Computed values

Within r2SCAN+U, Ca2FePdO6 in C2/m, no. 12 is found to have a Fe 3d PDOS per atom integrated over occupied states of 5.6, a centroid of the occupied Fe 3d PDOS (EF = 0) of -5.64 eV, a Pd 4d PDOS per atom integrated over occupied states of 7.8, a centroid of the occupied Pd 4d PDOS (EF = 0) of -3.86 eV, an O 2p PDOS per atom integrated over occupied states of 5.1 and a centroid of the occupied O 2p PDOS (EF = 0) of -2.49 eV.

Within r2SCAN+rVV10, C10H18O4Pb in P-1, no. 2 is found to have a Pb 6s PDOS per atom integrated over occupied states of 1.9, a Pb 6s-band center vs. VBM (occupied states) of -4.95 eV, a Pb 6p PDOS per atom integrated over occupied states of 0.9, a Pb 6p-band center vs. VBM (occupied states) of -3.21 eV, a H 1s PDOS per atom integrated over occupied states of 0.7 and a H 1s-band center vs. VBM (occupied states) of -4.61 eV.

KCu3Se2 in C2/m, no. 12 was studied in r²SCAN, where its K 3p PDOS per atom integrated over occupied states equals 6.0, its K 3p-band center vs. VBM (occupied states) equals -14.93 eV, its Cu 3d PDOS per atom integrated over occupied states equals 9.8, its Cu 3d-band center vs. VBM (occupied states) equals -2.54 eV, its Se 4p PDOS per atom integrated over occupied states equals 5.0 and its Se 4p-band center vs. VBM (occupied states) equals -3.83 eV.

CsRbAuF6 in Cm, no. 8 was studied in r²SCAN, where its F 2p PDOS per atom integrated over occupied states equals 5.6 and its F 2p-band center vs. VBM (occupied states) equals -3.16 eV.

Within r²SCAN, Ti6Bi2N in P-3m1, no. 164 is found to have a Ti 3d PDOS per atom integrated over occupied states of 2.9, a centroid of the occupied Ti 3d PDOS (EF = 0) of -1.46 eV, a Bi 6s PDOS per atom integrated over occupied states of 1.6, a centroid of the occupied Bi 6s PDOS (EF = 0) of -12.20 eV, a Bi 6p PDOS per atom integrated over occupied states of 3.8 and a centroid of the occupied Bi 6p PDOS (EF = 0) of -3.98 eV.

ordered Nb3In0.5Al0.5 in Pm-3, no. 200 was studied in r²SCAN, where its Nb 4d PDOS per atom integrated over occupied states equals 4.3, its centroid of the occupied Nb 4d PDOS (EF = 0) equals -1.80 eV, its In 5s PDOS per atom integrated over occupied states equals 1.0, its centroid of the occupied In 5s PDOS (EF = 0) equals -6.59 eV, its In 5p PDOS per atom integrated over occupied states equals 2.3 and its centroid of the occupied In 5p PDOS (EF = 0) equals -2.62 eV.

Within r2SCAN+rVV10, NaMgScCl6 in P-31c, no. 163 is found to have a Sc 3d PDOS per atom integrated over occupied states of 1.5, a Cl 3p PDOS per atom integrated over occupied states of 5.6 and a Cl 3p-band center vs. VBM (occupied states) of -1.38 eV.

Y3Au3Bi4 in I-43d, no. 220 was studied in r2SCAN+rVV10, where its Y 4d PDOS per atom integrated over occupied states equals 2.0, its Y 4d-band center vs. VBM (occupied states) equals -2.37 eV, its Au 5d PDOS per atom integrated over occupied states equals 9.6, its Au 5d-band center vs. VBM (occupied states) equals -5.08 eV, its Bi 6s PDOS per atom integrated over occupied states equals 1.7 and its Bi 6s-band center vs. VBM (occupied states) equals -10.92 eV.

Ba6NiIn2 in P21/c, no. 14 was studied in r²SCAN, where its Ba 5p PDOS per atom integrated over occupied states equals 6.0, its centroid of the occupied Ba 5p PDOS (EF = 0) equals -14.36 eV, its Ni 3d PDOS per atom integrated over occupied states equals 9.2, its centroid of the occupied Ni 3d PDOS (EF = 0) equals -1.56 eV, its In 5s PDOS per atom integrated over occupied states equals 1.7 and its centroid of the occupied In 5s PDOS (EF = 0) equals -4.89 eV.

La2Y2O in P4/mmm, no. 123 was studied in r2SCAN+rVV10, where its O 2p PDOS per atom integrated over occupied states equals 4.8 and its centroid of the occupied O 2p PDOS (EF = 0) equals -4.89 eV.

C10H18MnN4O10 in C2/m, no. 12 was studied in r2SCAN+U+rVV10, where its C 2p PDOS per atom integrated over occupied states equals 2.3, its C 2p-band center vs. VBM (occupied states) equals -5.97 eV, its O 2p PDOS per atom integrated over occupied states equals 4.9 and its O 2p-band center vs. VBM (occupied states) equals -4.85 eV.

Within r²SCAN, LaPtF7 in P21/c, no. 14 is found to have a F 2p PDOS per atom integrated over occupied states of 5.5 and a F 2p-band center vs. VBM (occupied states) of -3.22 eV.

Li2CeThTe4 in P2/m, no. 10 was studied in r2SCAN+rVV10, where its Te 5s PDOS per atom integrated over occupied states equals 1.7, its centroid of the occupied Te 5s PDOS (EF = 0) equals -11.83 eV, its Te 5p PDOS per atom integrated over occupied states equals 4.6 and its centroid of the occupied Te 5p PDOS (EF = 0) equals -3.47 eV.

Within r2SCAN+U, Ce3(BO3)2Cl3 in P63/m, no. 176 is found to have an O 2p PDOS per atom integrated over occupied states of 4.8, an O 2p-band center vs. VBM (occupied states) of -4.45 eV, a Cl 3p PDOS per atom integrated over occupied states of 5.4 and a Cl 3p-band center vs. VBM (occupied states) of -3.54 eV.

plumboselite (Pb3O2(SeO3)) in Cmc21 was studied in r2SCAN+rVV10, where its Pb 6s PDOS per atom integrated over occupied states equals 1.7, its Pb 6s-band center vs. VBM (occupied states) equals -5.85 eV, its Pb 6p PDOS per atom integrated over occupied states equals 1.1, its Pb 6p-band center vs. VBM (occupied states) equals -2.77 eV, its Se 4p PDOS per atom integrated over occupied states equals 2.1 and its Se 4p-band center vs. VBM (occupied states) equals -5.25 eV.

Within r²SCAN, AgAlMo2O8 in C2/c is found to have an Ag 4d PDOS per atom integrated over occupied states of 9.9, an Ag 4d-band center vs. VBM (occupied states) of -0.96 eV, an Al 3p PDOS per atom integrated over occupied states of 0.6, an Al 3p-band center vs. VBM (occupied states) of -5.30 eV, a Mo 4d PDOS per atom integrated over occupied states of 3.4 and a Mo 4d-band center vs. VBM (occupied states) of -4.74 eV.

Within r²SCAN, CaRh2Si in P63/mmc, no. 194 is found to have a Rh 4d PDOS per atom integrated over occupied states of 8.6, a centroid of the occupied Rh 4d PDOS (EF = 0) of -2.52 eV, a Si 3p PDOS per atom integrated over occupied states of 2.8 and a centroid of the occupied Si 3p PDOS (EF = 0) of -3.98 eV.

Within r²SCAN, Mn2Ni in I41/amd, no. 141 is found to have a Mn 3d PDOS per atom integrated over occupied states of 5.6, a centroid of the occupied Mn 3d PDOS (EF = 0) of -3.39 eV, a Ni 3d PDOS per atom integrated over occupied states of 8.9 and a centroid of the occupied Ni 3d PDOS (EF = 0) of -2.17 eV.

NiRhIr2 in I-4m2 was studied in r²SCAN, where its Ni 3d PDOS per atom integrated over occupied states equals 8.7, its centroid of the occupied Ni 3d PDOS (EF = 0) equals -2.14 eV, its Rh 4d PDOS per atom integrated over occupied states equals 8.2, its centroid of the occupied Rh 4d PDOS (EF = 0) equals -3.26 eV, its Ir 5d PDOS per atom integrated over occupied states equals 7.9 and its centroid of the occupied Ir 5d PDOS (EF = 0) equals -3.68 eV.

Within r²SCAN, HfSn(BO3)2 in R-3, no. 148 is found to have a B 2p PDOS per atom integrated over occupied states of 1.0, a B 2p-band center vs. VBM (occupied states) of -5.54 eV, an O 2p PDOS per atom integrated over occupied states of 4.9 and an O 2p-band center vs. VBM (occupied states) of -3.86 eV.

Within r²SCAN, Hf4Zr5 in I4/mmm, no. 139 is found to have a Hf 5d PDOS per atom integrated over occupied states of 3.0, a centroid of the occupied Hf 5d PDOS (EF = 0) of -1.46 eV, a Zr 4d PDOS per atom integrated over occupied states of 3.1 and a centroid of the occupied Zr 4d PDOS (EF = 0) of -1.41 eV.

MnTiWO6 in P-31c, no. 163 was studied in r2SCAN+U, where its Mn 3d PDOS per atom integrated over occupied states equals 5.1, its Mn 3d-band center vs. VBM (occupied states) equals -2.08 eV, its Ti 3d PDOS per atom integrated over occupied states equals 1.9, its Ti 3d-band center vs. VBM (occupied states) equals -4.09 eV, its W 5d PDOS per atom integrated over occupied states equals 2.9 and its W 5d-band center vs. VBM (occupied states) equals -5.22 eV.

Within r²SCAN, CrNi15Cu4 in P4/mmm is found to have a Cr 3d PDOS per atom integrated over occupied states of 5.1, a centroid of the occupied Cr 3d PDOS (EF = 0) of -2.56 eV, a Ni 3d PDOS per atom integrated over occupied states of 8.8, a centroid of the occupied Ni 3d PDOS (EF = 0) of -2.01 eV, a Cu 3d PDOS per atom integrated over occupied states of 9.7 and a centroid of the occupied Cu 3d PDOS (EF = 0) of -3.07 eV.

C5H6Cl3GeN in P21/c, no. 14 was studied in r2SCAN+rVV10, where its N 2p PDOS per atom integrated over occupied states equals 3.4, its N 2p-band center vs. VBM (occupied states) equals -7.51 eV, its H 1s PDOS per atom integrated over occupied states equals 0.6, its H 1s-band center vs. VBM (occupied states) equals -6.75 eV, its Ge 4s PDOS per atom integrated over occupied states equals 1.8 and its Ge 4s-band center vs. VBM (occupied states) equals -5.46 eV.

La2RhCu3 in Pmm2, no. 25 was studied in r²SCAN, where its La 5d PDOS per atom integrated over occupied states equals 2.2, its centroid of the occupied La 5d PDOS (EF = 0) equals -2.44 eV, its La 4f PDOS per atom integrated over occupied states equals 0.2, its centroid of the occupied La 4f PDOS (EF = 0) equals -2.04 eV, its Rh 4d PDOS per atom integrated over occupied states equals 8.5 and its centroid of the occupied Rh 4d PDOS (EF = 0) equals -2.25 eV.

ScCu2Au8 in C2/m, no. 12 was studied in r²SCAN, where its Sc 3d PDOS per atom integrated over occupied states equals 1.9, its centroid of the occupied Sc 3d PDOS (EF = 0) equals -3.04 eV, its Cu 3d PDOS per atom integrated over occupied states equals 9.8, its centroid of the occupied Cu 3d PDOS (EF = 0) equals -2.33 eV, its Au 5d PDOS per atom integrated over occupied states equals 9.7 and its centroid of the occupied Au 5d PDOS (EF = 0) equals -4.68 eV.

Pd5Pt4Ge4 in I4/m, no. 87 was studied in r²SCAN, where its Ge 4p PDOS per atom integrated over occupied states equals 2.7 and its centroid of the occupied Ge 4p PDOS (EF = 0) equals -4.74 eV.

Y2Ta4Al3C3 in C2/c, no. 15 was studied in r²SCAN, where its Y 4d PDOS per atom integrated over occupied states equals 2.1, its centroid of the occupied Y 4d PDOS (EF = 0) equals -2.75 eV, its Ta 5d PDOS per atom integrated over occupied states equals 3.8, its centroid of the occupied Ta 5d PDOS (EF = 0) equals -3.20 eV, its Al 3p PDOS per atom integrated over occupied states equals 2.4 and its centroid of the occupied Al 3p PDOS (EF = 0) equals -3.09 eV.

Within r²SCAN, TiVWMo in F-43m, no. 216 is found to have a Mo 4d PDOS per atom integrated over occupied states of 5.4 and a centroid of the occupied Mo 4d PDOS (EF = 0) of -2.22 eV.

Within r²SCAN, LaPt2ZnGa2 in P-3m1 is found to have a La 5d PDOS per atom integrated over occupied states of 2.0, a centroid of the occupied La 5d PDOS (EF = 0) of -2.72 eV, a La 4f PDOS per atom integrated over occupied states of 0.2, a centroid of the occupied La 4f PDOS (EF = 0) of -1.97 eV, a Pt 5d PDOS per atom integrated over occupied states of 9.0 and a centroid of the occupied Pt 5d PDOS (EF = 0) of -3.67 eV.

Within r²SCAN, CuAuSi in F-43m, no. 216 is found to have a Cu 3d PDOS per atom integrated over occupied states of 9.7, a centroid of the occupied Cu 3d PDOS (EF = 0) of -3.32 eV, an Au 5d PDOS per atom integrated over occupied states of 9.6, a centroid of the occupied Au 5d PDOS (EF = 0) of -5.71 eV, a Si 3p PDOS per atom integrated over occupied states of 3.3 and a centroid of the occupied Si 3p PDOS (EF = 0) of -4.26 eV.

Eu3GdV4O16 in C222, no. 21 was studied in r²SCAN, where its Eu 5d PDOS per atom integrated over occupied states equals 1.1, its Eu 5d-band center vs. VBM (occupied states) equals -2.74 eV, its Eu 4f PDOS per atom integrated over occupied states equals 6.1, its Eu 4f-band center vs. VBM (occupied states) equals -0.85 eV, its Gd 5d PDOS per atom integrated over occupied states equals 1.1 and its Gd 5d-band center vs. VBM (occupied states) equals -2.70 eV.